Calculated properties

O at the CSL interface of Rh(111) with two graphene layers, interfacial area of 0.81 nm² per solute, 13:16 surface-cell matching, rotated 13.9°, strains of -1.6% and -1.6% applied to the graphene | r2SCAN+rVV10 (remark: not checked against measurements; an idealized interface, with no sites tried inside the graphene; the host has moments that may be an artifact) | free-surface segregation energy from an interstitial site in bulk Rh (negative if bound) (solute on the graphene fracture surface): -0.03 eV
O at the Σ9 symmetric tilt grain boundary with [1-10] tilt axis and (221) habit plane in fcc Rh, solute coverage of one atom per 0.87 nm² | r2SCAN meta-GGA (remark: not checked against measurements; the host has moments that may be an artifact) | free-surface segregation energy from an interstitial site in bulk Rh (negative if bound) (solute at its most stable site on either fracture surface): -3.30 eV
N segregant at the coincidence interface between Rh(111) and β-Si3N4(0001), interfacial solute density of one atom per 1.56 nm², 25:3 surface cells in coincidence at 30°, Si3N4 side strained by 2% and 2% | r2SCAN meta-GGA (remark: not checked against measurements; an idealized interface, with no sites tried inside the Si3N4; the host has moments that may be an artifact; may not be fully relaxed) | free-surface segregation energy from an interstitial site in bulk Rh (negative if bound) (solute on the Rh fracture surface): -2.24 eV
N at the Rh(111)/N-terminated TiN(111) coincidence interface, interfacial solute density of one atom per 1.00 nm², 16:13 surface cells in coincidence at 13.9°, TiN side strained by -0.4% and -0.4% | r2SCAN meta-GGA (remark: not checked against measurements; an idealized interface, with no sites tried inside the TiN; the host has moments that may be an artifact) | free-surface segregation energy from an interstitial site in bulk Rh (negative if bound) (solute on the Rh fracture surface): -2.23 eV
B segregated to the coincidence interface between Rh(111) and N-terminated wurtzite AlN(000-1), interfacial solute density of one atom per 0.75 nm², 4:3 surface cells in coincidence at 30°, AlN side strained by -0.1% and -0.1% | r2SCAN meta-GGA (remark: not checked against measurements; an idealized interface, with no sites tried inside the AlN) | free-surface segregation energy from an interstitial site in bulk Rh (negative if bound) (solute on the Rh fracture surface): -0.33 eV
C at the Rh(111)/Ti(0001) coincidence interface, 1 solute per 1.00 nm², 16:13 surface unit cell match, twist angle 13.9°, Ti strain 1.6% and 1.6% | r2SCAN meta-GGA (remark: not checked against measurements; an idealized interface, with no sites tried inside the Ti; a lower structure may exist; the conductor would break within itself first) | free-surface segregation energy from an interstitial site in bulk Rh (negative if bound) (solute on the Rh fracture surface): -0.77 eV
N at the coincidence interface of Rh(111) with bcc Ta(110), one solute atom per 0.75 nm², matched at 6:5 surface cells, rotated by 19.5°, Ta strained by -0.4% and -2.4% | r2SCAN meta-GGA (remark: not checked against measurements; an idealized interface, with no sites tried inside the Ta; the host has moments that may be an artifact; the conductor would break within itself first) | free-surface segregation energy from an interstitial site in bulk Rh (negative if bound) (solute on the Rh fracture surface): -2.21 eV
C at the coherent Rh(111)/Ru(0001) interface, 1 solute per 0.75 nm², 1:1 surface unit cell match, twist angle 0°, Ru strain -0.6% and -0.6% | r2SCAN meta-GGA (remark: not checked against measurements; an idealized interface, with no sites tried inside the Ru; the host has moments that may be an artifact; the conductor would break within itself first) | free-surface segregation energy from an interstitial site in bulk Rh (negative if bound) (solute on the Rh fracture surface): -0.75 eV
H at the coincidence interface of Rh(111) with N-terminated WC-type TaN(0001), one solute atom per 1.00 nm², matched at 16:13 surface cells, rotated by 13.9°, TaN strained by 1.5% and 1.5% | r2SCAN meta-GGA (remark: not checked against measurements; an idealized interface, with no sites tried inside the TaN; the host has moments that may be an artifact; the fracture surfaces are metastable) | free-surface segregation energy from an interstitial site in bulk Rh (negative if bound) (solute on the TaN fracture surface): -1.51 eV